Computed values

TlAlSe2 (I4/mcm) | r²SCAN+rVV10 | minimum optical phonon frequency at q = 0 11 1/cm | top of the phonon spectrum at Γ with the LO–TO correction applied 407 1/cm
Na2Be3Al2F14 (P-1) | r²SCAN+rVV10 | minimum optical phonon frequency at q = 0 -51 1/cm | top of the phonon spectrum at Γ with the LO–TO correction applied 955 1/cm
Al2Te5 (C2/m) | r²SCAN+rVV10 | minimum optical phonon frequency at q = 0 47 1/cm | top of the phonon spectrum at Γ with the LO–TO correction applied 380 1/cm | average frequency of the IR-active modes 68 1/cm
CsNa2PS4 (Pmn2_1) | r²SCAN+rVV10 | minimum optical phonon frequency at q = 0 41 1/cm | top of the phonon spectrum at Γ with the LO–TO correction applied 582 1/cm | average frequency of the IR-active modes 90 1/cm
K2BeZnAs2 (Pmmn) | r²SCAN+rVV10 | minimum optical phonon frequency at q = 0 56 1/cm | top of the phonon spectrum at Γ with the LO–TO correction applied 565 1/cm
TlNi2S3 (P-3m1) | r²SCAN+rVV10 | minimum optical phonon frequency at q = 0 50 1/cm | top of the phonon spectrum at Γ with the LO–TO correction applied 378 1/cm
Cs2NaSbSe4 (I-42m) | r²SCAN+rVV10 | minimum optical phonon frequency at q = 0 39 1/cm | top of the phonon spectrum at Γ with the LO–TO correction applied 259 1/cm | average frequency of the IR-active modes 71 1/cm
HfSeS2 (P2_1/m) | r²SCAN+rVV10 | minimum optical phonon frequency at q = 0 71 1/cm | top of the phonon spectrum at Γ with the LO–TO correction applied 525 1/cm
NaBeF3 (R-3c) | r²SCAN+rVV10 | minimum optical phonon frequency at q = 0 95 1/cm | top of the phonon spectrum at Γ with the LO–TO correction applied 1148 1/cm
KSbP2Se6 (P21) | r²SCAN+rVV10 | minimum optical phonon frequency at q = 0 35 1/cm | top of the phonon spectrum at Γ with the LO–TO correction applied 524 1/cm | average frequency of the IR-active modes 50 1/cm
SrIBr (Pnma) | r²SCAN+rVV10 | minimum optical phonon frequency at q = 0 55 1/cm | top of the phonon spectrum at Γ with the LO–TO correction applied 170 1/cm | average frequency of the IR-active modes 93 1/cm
Li2Br3O2(ClO2) (P1) | r²SCAN+rVV10 | minimum optical phonon frequency at q = 0 58 1/cm | top of the phonon spectrum at Γ with the LO–TO correction applied 889 1/cm
SrRuPH (P4/nmm) | r²SCAN+rVV10 | minimum optical phonon frequency at q = 0 82 1/cm | maximum zone-center phonon frequency without the nonanalytic correction 980 1/cm
Lu3In3SnTe7 (R3) | r²SCAN+rVV10 | minimum optical phonon frequency at q = 0 42 1/cm | top of the phonon spectrum at Γ with the LO–TO correction applied 148 1/cm
LiSrN (P4/nmm) | r²SCAN+rVV10 | minimum optical phonon frequency at q = 0 104 1/cm | top of the phonon spectrum at Γ with the LO–TO correction applied 565 1/cm | average frequency of the IR-active modes 184 1/cm
BiBr3 (R-3) | r²SCAN+rVV10 | minimum optical phonon frequency at q = 0 39 1/cm | top of the phonon spectrum at Γ with the LO–TO correction applied 186 1/cm | minimum eigenvalue of the static dielectric tensor 4.82
Rb3Au3P2 (R-3m) | r²SCAN+rVV10 | minimum optical phonon frequency at q = 0 43 1/cm | top of the phonon spectrum at Γ with the LO–TO correction applied 336 1/cm
AgSb2Se3Cl (P2_1/m) | r²SCAN+rVV10 | minimum optical phonon frequency at q = 0 -9 1/cm | top of the phonon spectrum at Γ with the LO–TO correction applied 235 1/cm
Bi2SnS4 (R-3m) | r²SCAN+rVV10 | minimum optical phonon frequency at q = 0 31 1/cm | top of the phonon spectrum at Γ with the LO–TO correction applied 264 1/cm | average frequency of the IR-active modes 74 1/cm
IrI2Cl (P-1) | r²SCAN+rVV10 | minimum optical phonon frequency at q = 0 60 1/cm | top of the phonon spectrum at Γ with the LO–TO correction applied 290 1/cm
LiBaLaCl6 (P3) | r²SCAN+rVV10 | minimum optical phonon frequency at q = 0 76 1/cm | top of the phonon spectrum at Γ with the LO–TO correction applied 272 1/cm | average frequency of the IR-active modes 113 1/cm
CsAlS2 (C2/c) | r²SCAN+rVV10 | minimum optical phonon frequency at q = 0 43 1/cm | top of the phonon spectrum at Γ with the LO–TO correction applied 528 1/cm
LuOI (Cmcm) | r²SCAN+D4 | minimum optical phonon frequency at q = 0 13 1/cm | top of the phonon spectrum at Γ with the LO–TO correction applied 539 1/cm
SnICl (P2_1/c) | r²SCAN+rVV10 | minimum optical phonon frequency at q = 0 27 1/cm | top of the phonon spectrum at Γ with the LO–TO correction applied 264 1/cm | minimum eigenvalue of the static dielectric tensor 17.67
CrP4 (C2/c) | DFT-PBEsol | minimum optical phonon frequency at q = 0 164 1/cm | maximum zone-center phonon frequency without the nonanalytic correction 531 1/cm | RMS phonon frequency 351 1/cm
PdH (P6_3/mmc) | DFT-r2SCAN | minimum optical phonon frequency at q = 0 -466 1/cm | maximum zone-center phonon frequency without the nonanalytic correction 809 1/cm
RhBr3 (C2/m) | r²SCAN+rVV10 | minimum optical phonon frequency at q = 0 78 1/cm | top of the phonon spectrum at Γ with the LO–TO correction applied 259 1/cm
SbTeCl (Pnma) | r²SCAN+rVV10 | minimum optical phonon frequency at q = 0 14 1/cm | top of the phonon spectrum at Γ with the LO–TO correction applied 214 1/cm | average frequency of the IR-active modes 35 1/cm
WP2H (R-3m) | r²SCAN+rVV10 | minimum optical phonon frequency at q = 0 55 1/cm | top of the phonon spectrum at Γ with the LO–TO correction applied 2388 1/cm
KCaBi (P4/nmm) | r²SCAN+rVV10 | minimum optical phonon frequency at q = 0 56 1/cm | top of the phonon spectrum at Γ with the LO–TO correction applied 198 1/cm | average frequency of the IR-active modes 65 1/cm
ZnBeSi2O6 (R-3) | r²SCAN+rVV10 | minimum optical phonon frequency at q = 0 69 1/cm | top of the phonon spectrum at Γ with the LO–TO correction applied 1151 1/cm
Rb2KTlCl4 (R-3m) | r²SCAN+rVV10 | minimum optical phonon frequency at q = 0 46 1/cm | top of the phonon spectrum at Γ with the LO–TO correction applied 189 1/cm | average frequency of the IR-active modes 69 1/cm